{"compound": "thermal ALD of Cu on Cu(111) from [Cu(Me-amd)]2, then CH3CH(CH3)OH", "system": "doses: 10 Pa for 2 s then 100 Pa for 10 s, with 5 s purges, Me-amd: N,N'-dimethylacetamidinate", "method": "a mean-field microkinetic model on RPBE//rev-vdW-DF2 (worse than guessing on published processes)", "remark": "this model missed its lab check; the precursor already loosens a ligand as it lands; the model has no sink for the precursor's carbon, so any that stays limits growth; no growth of Cu; that may be false, as this functional puts deposition too far uphill", "net growth per cycle (GPC) of Cu at 100 °C [atoms/nm²]": 0.00, "net growth per cycle (GPC) of Cu at 200 °C [atoms/nm²]": 0.00, "net growth per cycle (GPC) of Cu at 300 °C [atoms/nm²]": 0.00, "net growth per cycle (GPC) of Cu at 400 °C [atoms/nm²]": 0.12}